ordered ScAs0.5Sb0.5 in No. 194, Te dopant on a Sb site (Te_Sb), 1 out of 8 | DFT-PBEsol (remark: doubtful) | density of states within about 0.4 eV of the Fermi level 0.358 states/eV per atom
VS in P-6m2, neutral B interstitial, 36-atom cell | DFT-PBEsol | density of states within about 0.4 eV of the Fermi level 0.687 states/eV per atom
Se4Ta7Y in No. 44, far configuration | DFT (LDA) | density of states within about 0.4 eV of the Fermi level 0.519 states/eV per atom
Hf2TiRh2NiAl3 in Amm2, neutral Al vacancy (4-fold site), 27-atom cell | DFT-HSE06 | density of states within about 0.4 eV of the Fermi level 0.361 states/eV per atom